HSE06 predicts that TlCu$_{4}$F$_{7}$ in Immm, no. 71 has a sizes of the largest moments within atomic spheres (Cu) of 0.46 μB.